In2PbCl2Br2 (P-1), Sn substituting for Pb, 1 in 5 by HSE06 => calculated widest DOS gap near the Fermi level E<sub>F</sub> 2.414 eV, calculated HOMO-LUMO gap 2.414 eV